When orthorhombic Cu2CdSiSe2Te2 (Fmm2) is calculated with DFT-LDA, the formation enthalpy is -0.23 eV/atom. We ran HSE06 hybrid DFT on a (1 1 0)-oriented surface of tetragonal Mg2ScZn (P4mm) (4.4 Å film) and found that its calculated energy band gap is 0.00 eV. We ran sX-LDA on a (0 0 1)-oriented surface of monoclinic ZrF4 (zirconium(IV) fluoride) (P21/c) (15.3 Å film) and found that its ionization energy is 12.43 eV. When a (1 0 1)-oriented surface of tetragonal BaMn2C2 (I4/mmm) (10.2 Å film) is calculated with DFT-LDA, the work function is 3.44 eV. When a (1 1 0)-oriented surface of tetragonal TaCuZn2 (P4/mmm) (5.9 Å film) is calculated with HSE06 hybrid DFT, the calculated energy band gap is 0.00 eV. When a neutral B interstitial in Sr2RuRhSi2 (P-4m2) (24-atom cell) is calculated with mBEEF, the electronic DOS in a window of about ±0.4 eV centered on the Fermi energy is 0.405 states/eV per atom. When the (110) surface of HgZnSe2 (I-42d) (4.2 Å film) is calculated with HSE06 hybrid DFT, the E_vac − E_CBM is 3.64 eV. We ran DFT-LDA on the (101) surface of Ni3CuAl2 (P4/mmm) (8.2 Å film) and found that its calculated energy band gap is 0.00 eV. We ran HISS on a (0001)-oriented surface of hexagonal Hf3ZrIn3 (P63/m) (10.0 Å film) and found that its work function is 4.27 eV. We ran HSE06 hybrid DFT on a (0 1 0)-oriented surface of orthorhombic SrCaAg3 (Cmcm) (13.9 Å film) and found that its work function is 2.91 eV. When a neutral W-on-Mo antisite (site 2 of 3) in orthorhombic W7Mo5 (Cmmm) (24-atom cell) is calculated with r²SCAN+SOC, the electronic DOS in a window of about ±0.4 eV centered on the Fermi energy is 0.485 states/eV per atom. We ran SCAN+rVV10 on trigonal Zr6TiBi2 (P31m) and found that its electronic DOS in a window of about ±0.4 eV centered on the Fermi energy is 0.772 states/eV per atom. We ran r2SCAN meta-GGA on Ga substituting for Al in beta1-Cu3Al (Fm-3m) (1 in 8) and found that its substitution energy E_sub is 0.40 eV. We ran HSE06 hybrid DFT on the (100) surface of MnZrS3 (P21/m) (13.9 Å film) and found that its calculated energy band gap is 0.00 eV. When a neutral interstitial B atom in face-centered cubic nickel (27-atom cell) is calculated with r2SCAN meta-GGA, the maximum atomic displacement in the host lattice is 0.127 Å. We ran r2SCAN meta-GGA on substitutional Cu on the Pd site in orthorhombic TaPd2 (Immm) (1 in 18) and found that its substitution energy E_sub is 0.72 eV. When substitutional Hg on the Ag site in triclinic AgCN4H4 (P-1) (1 in 4) is calculated with r²SCAN+D3(BJ)-ATM, the substitution energy E_sub is 0.93 eV. We ran DFT (PBEsol) on orthorhombic TaPd3 (Pmmn) and found that its bulk modulus is 236 GPa. We ran SevenNet-l3i5 (machine-learned potential) on a neutral vacant Ca site in tetragonal Ca2RhPd3Ge4 (P-4m2) (40-atom cell, from the pure elements) and found that its formation enthalpy is 2.77 eV. We ran HSE06 hybrid DFT on substitutional S on the Se site (site 2 of 2) in tetragonal La8GeSe7 (I4/mmm) (1 in 14) and found that its electronic DOS in a window of about ±0.4 eV centered on the Fermi energy is 0.421 states/eV per atom. When rhombohedral YInSe3 (R3m) is calculated with r²SCAN+D3(BJ), the calculated Eg (direct) is 1.081 eV. We ran r2SCAN meta-GGA on tetragonal BaNaSeF (P4/nmm) and found that its volume is 24.2 Å³ per atom. When a (1 0 0)-oriented surface of orthorhombic InGaNSb (Pmn21) (7.6 Å film) is calculated with MACE-MPA-0 (machine-learned potential), the γ_surf is 0.27 J/m². We ran r2SCAN meta-GGA on a (10-10)-oriented surface of hexagonal TaIrCo (P63/mmc) (14.6 Å film) and found that its ⟨dNN⟩ is 2.450 Å, its slab thickness between the outermost nuclei is 13.10 Å and its minimum atomic pair distance r_min is 2.252 Å.